Calculated properties

orthorhombic Cu<sub>2</sub>AlF<sub>6</sub> (Pnnm, No. 58) was studied in DFT-r2SCAN, where its Cu magnetic moment equals 0.43 μB.

monoclinic Li<sub>2</sub>Mo(PO<sub>4</sub>)<sub>2</sub> (Cc, No. 9) was studied in r²SCAN+U, where its Mo magnetic moment equals 1.10 μB.

Within r²SCAN+rVV10, monoclinic PuP<sub>2</sub>O<sub>6</sub>F<sub>2</sub> (C2/m, No. 12) is found to have a Pu magnetic moment of 3.54 μB.

CrCu3Au12 (P4/mmm) was studied in DFT-r2SCAN, where its Cr magnetic moment equals 3.87 μB.